{"formula": "low-density a-InGaZnO4 (ρ = 4.75 g/cm³)", "case": "In atom (bonded to 6 O at 2.07 to 2.31 Å), defect-free, melt-quenched sample 5", "xc": "r²SCAN", "remark": "such values missed their lab check, which had only other elements; a learned potential made the glass", "quadrupole coupling C_Q of ¹¹⁵In [MHz]": 220, "field-gradient asymmetry η": 0.59}